Compound & Symmetry & Case & Method & Remark & Result \\
\hline
LaNb2Al4 & I4/mmm & - & PBEsol & without LO-TO splitting & ω_max(Γ) 336 cm⁻¹ \\
NiYP & P63/mmc, hexagonal & neutral Ni-on-Y antisite defect (site 1 of 2), calculated in a cell of 36 atoms & HSE06 & doubtful: the average over energy may be far from the value at the Fermi level itself, and can even change the other way & density of electronic states g(E) within roughly 0.4 eV on either side of the Fermi level 0.332 states/eV per atom \\